Simulation summary

MgS (P63mc), +2% biaxial strain in the (0001) plane; r2SCAN; lowest optical phonon at the zone centre (negative if imaginary): 38.55 cm⁻¹; mean electronic relative permittivity: 3.759; long-wavelength refractive index (mean over directions): 1.939; birefringence (extraordinary less ordinary index): -0.001; vs observed: unstrained MgS (Fm-3m): refractive index = 2.268 (at 589 nm, 298 K); unstrained MgS (rock-salt, Fm-3m): electronic permittivity = 5.11